perovskite-type RbNbO3 (Amm2) was studied in PBE, where its net moment equals 0.00 μB/atom.